First-principles data

1. bixbyite indium oxide in No. 206, (Mo_In + N_O) complex, charge +1, spin 1/2, on the In site with 6 O at a mean 2.19 Å, about C1 symmetry, nucleus: In with 6 O at 2.12 to 2.27 Å, 3.4 Å from the atom with the most spin: r2SCAN on HSE06 geometries (remark: the isotropic part lacks core polarization) ¹¹⁵In isotropic hyperfine constant 260 MHz, ¹¹⁵In anisotropic HF coupling A_aniso (A∥ = A_iso + 2A_aniso) 4.35 MHz
2. indium phosphide, (Va_In + H_i) complex, charge -1, spin 1/2, about Cs symmetry, nucleus: In with 4 P at 2.55 to 2.57 Å, 2.56 Å from the atom with the most spin: r2SCAN on HSE06 geometries (remark: the isotropic part lacks core polarization; in a test radical the isotropic part was over 25% off the all-electron value) ¹¹⁵In isotropic hyperfine constant -88.4 MHz, ¹¹⁵In anisotropic HF coupling A_aniso (A∥ = A_iso + 2A_aniso) -1.57 MHz
3. silicon, (Au_Si + In_Si) complex, charge +1, spin 1/2, about Cs symmetry, nucleus: In with 3 Si at 2.54 to 2.55 Å and 1 Au at 2.73 Å, part of the defect, 4.03 Å from the atom with the most spin: DD-PBE0 on HSE06 geometries (remark: the isotropic part lacks core polarization) ¹¹⁵In isotropic hyperfine constant -57.3 MHz, ¹¹⁵In anisotropic HF coupling A_aniso (A∥ = A_iso + 2A_aniso) 12.9 MHz
4. InGaZnO4 in P2/m, W on Ga's site, Ga and Zn ordered in rows, charge +1, spin 1, about Cs symmetry, nucleus: In with 6 O at 2.14 to 2.23 Å, 3.69 Å from the atom with the most spin, mean of 2 alike: r2SCAN on HSE06 geometries (remark: the isotropic part lacks core polarization) ¹¹⁵In isotropic hyperfine constant 116 MHz, ¹¹⁵In anisotropic HF coupling A_aniso (A∥ = A_iso + 2A_aniso) 1.97 MHz
5. monoclinic hafnium oxide, (In_Hf + S_O) complex, charge 0, spin 1/2, on the O site with 3 Hf at a mean 2.08 Å, about C1 symmetry, nucleus: In with 5 O at 2.07 to 2.38 Å and 1 S at 2.36 Å, part of the defect, 2.36 Å from the atom with the most spin: HSE06 (remark: this charge is never the stable one; the isotropic part lacks core polarization) ¹¹⁵In isotropic hyperfine constant 51.6 MHz, ¹¹⁵In anisotropic HF coupling A_aniso (A∥ = A_iso + 2A_aniso) 9.80 MHz